Computed values

Crystal & Space group & Case & Method & Remark & Result & measured \\
\hline
TaSTe & R3m & - & PBE+D3(BJ) & - & density of states within about 0.2 eV of the Fermi level 0.964 states/eV per atom; mean Fermi velocity 2.211 10⁵ m/s & - \\
Cu3GaN & Pm-3m & at 2.5 GPa & r2SCAN & - & density of states within about 0.2 eV of the Fermi level 0.360 states/eV per atom & - \\
Eu$_2$HgAl & Fm-3m & - & PBEsol & doubtful & density of states within about 0.2 eV of the Fermi level 1.365 states/eV per atom; spin polarisation near the Fermi level 47.32 % & - \\
GaAlNAs & R3m & +1.5% biaxial strain in the (0001) plane & r2SCAN & - & density of states within about 0.2 eV of the Fermi level 0.109 states/eV per atom; energy relative to the unstrained cell 4.320 meV/atom; mean in-plane stress, positive in tension 2.761 GPa & - \\
PdFe & Pm-3m & - & LDA & not the ground state & density of states within about 0.2 eV of the Fermi level 1.508 states/eV per atom; mean Fermi velocity 2.758 10⁵ m/s; spin polarisation near the Fermi level -85.04 %; elastic constant C11 133.4 GPa; elastic constant C12 242.0 GPa; elastic constant C44 98.25 GPa & - \\
FeBi$_2$SnO$_6$ & Cm & - & BLYP & not the ground state & density of states within about 0.2 eV of the Fermi level 0.178 states/eV per atom; spin polarisation near the Fermi level -78.78 %; largest spin moment on one atom 3.558 μB & - \\
MgHfZr$_2$ & Pmm2 & at 8 GPa & SCAN & - & density of states within about 0.2 eV of the Fermi level 0.990 states/eV per atom; mean Fermi velocity 2.283 10⁵ m/s & - \\
VNbSiN & R3m & - & PBE & - & density of states within about 0.2 eV of the Fermi level 0.947 states/eV per atom; mean Fermi velocity 2.964 10⁵ m/s & - \\
AuNiPdSb & P3m1 & - & LAK & doubtful & density of states within about 0.2 eV of the Fermi level 0.550 states/eV per atom; mean Fermi velocity 4.535 10⁵ m/s & - \\
Fe$_6$CoPt & P4/mmm & - & r2SCAN & - & density of states within about 0.2 eV of the Fermi level 0.406 states/eV per atom; spin polarisation near the Fermi level -37.39 %; largest spin moment on one atom 2.936 μB & - \\
TaMoN$_2$ & P3m1 & - & WC & - & density of states within about 0.2 eV of the Fermi level 0.329 states/eV per atom & - \\
ZrTiSiGe & Pmmm & - & r2SCAN & - & density of states within about 0.2 eV of the Fermi level 0.448 states/eV per atom; mean Fermi velocity 3.852 10⁵ m/s & - \\
Hf2TiC2O & I4/mmm & - & rev-vdW-DF2+U & - & density of states within about 0.2 eV of the Fermi level 0.312 states/eV per atom & - \\
ordered Ta$_{0.5}$Nb$_{0.5}$Ru$_3$ & P4/mmm & -0.75% uniaxial strain along [100] & PBEsol & - & density of states within about 0.2 eV of the Fermi level 1.133 states/eV per atom; uniaxial stress, positive in tension -1.716 GPa & - \\
B2 AuZn & - & - & PBEsol & - & density of states within about 0.2 eV of the Fermi level 0.233 states/eV per atom; mean Fermi velocity 15.22 10⁵ m/s; melting point 833.5 K & melting point = 744 °C \\
PtPb$_4$ & P4/nbm & - & PW91 & - & density of states within about 0.2 eV of the Fermi level 0.503 states/eV per atom & - \\
dhcp aluminum & P6$_3$/mmc & started as P63/mmc & r2SCAN & - & density of states within about 0.2 eV of the Fermi level 0.363 states/eV per atom; shear modulus (Hill average) 39.30 GPa; Young's modulus (Hill average) 103.2 GPa; energy relative to the fcc structure 19.68 meV/atom & Al (Fm-3m): shear modulus = 25 GPa (approximate); Al (fcc, Fm-3m): Young's modulus = 70 GPa \\
VSi3 & Pm-3n & - & PW91 & - & density of states within about 0.2 eV of the Fermi level 0.545 states/eV per atom; largest spin moment on one atom 1.080 μB & - \\
SnGeS2Te2 & Pm & at 4.5 GPa & rVV10 & - & density of states within about 0.2 eV of the Fermi level 0.424 states/eV per atom & - \\
ZrTiGe2 & Pmn21 & on the lattice of ZrTiSi2 & WC & - & density of states within about 0.2 eV of the Fermi level 0.269 states/eV per atom & - \\
Au$_3$Bi$_2$ & P-3m1 & - & rSCAN & - & density of states within about 0.2 eV of the Fermi level 0.459 states/eV per atom & - \\
Pd$_2$CuAl & P-6m2 & at 4 GPa & WC & - & density of states within about 0.2 eV of the Fermi level 0.497 states/eV per atom & - \\
Ti4CN3 & Cmmm & - & r²SCAN+rVV10 & - & density of states within about 0.2 eV of the Fermi level 0.356 states/eV per atom & - \\
Cs$_2$CuF$_4$ & I4/mmm & - & LDA & - & density of states within about 0.2 eV of the Fermi level 0.179 states/eV per atom; spin polarisation near the Fermi level -57.17 %; largest spin moment on one atom 0.660 μB & - \\
α-molybdenum diboride & - & on the lattice of TaB2 & PBEsol & - & density of states within about 0.2 eV of the Fermi level 0.531 states/eV per atom; mean Fermi velocity 6.086 10⁵ m/s & - \\
ZrPt$_2$Se$_6$ & P-3m1 & - & rev-vdW-DF2 & - & density of states within about 0.2 eV of the Fermi level 0.133 states/eV per atom & - \\
ordered Ta$_{0.5}$Nb$_{0.5}$N & P-6m2 & +4.5% uniaxial strain along [11-20] & r2SCAN & - & density of states within about 0.2 eV of the Fermi level 0.055 states/eV per atom; energy relative to the unstrained cell 35.03 meV/atom; uniaxial stress, positive in tension 22.29 GPa & - \\
ZnPtAgGa & F-43m & - & r2SCAN & - & density of states within about 0.2 eV of the Fermi level 0.294 states/eV per atom; mean Fermi velocity 11.12 10⁵ m/s & - \\
HfTaC2 & R-3m & - & TPSS & - & density of states within about 0.2 eV of the Fermi level 0.226 states/eV per atom & - \\
La$_2$Co$_3$Cu$_3$ & Pmmm & - & PBEsol & doubtful & density of states within about 0.2 eV of the Fermi level 0.615 states/eV per atom & - \\
FeCoB & Fmmm & - & SCAN & - & density of states within about 0.2 eV of the Fermi level 0.520 states/eV per atom; spin polarisation near the Fermi level -58.22 %; largest spin moment on one atom 2.401 μB & - \\
TaSnS$_2$Te$_2$ & P-6m2 & - & rev-vdW-DF2 & - & density of states within about 0.2 eV of the Fermi level 0.567 states/eV per atom & - \\